First-principles data

- BaYPdNiO5 in P4mm, tetragonal, at 7.5 GPa: DFT (PBEsol) average volume per atom 12 Å3/atom
- MgGaF5 in C2/c, monoclinic: G0W0+BSE lowest direct exciton binding energy 1.953 eV, excitation energy of the lowest-lying bright excitonic state 9.000 eV, refractive index at λ = 589 nm from the Bethe–Salpeter equation 1.405
- HfV2C2 in R-3m, rhombohedral, under uniaxial strain of -1.5% in the [11-20] direction: r2SCAN meta-GGA average DOS within approximately ±0.2 eV of the Fermi level 0.356 states/eV per atom, ΔE vs. the undeformed cell 3.284 meV/atom, uniaxial stress (+ tensile, − compressive) -6.141 GPa
- NbCo2B4 in Immm, orthorhombic, using the CrCo2B4 cell parameters: DFT (PBEsol) compression modulus 466 GPa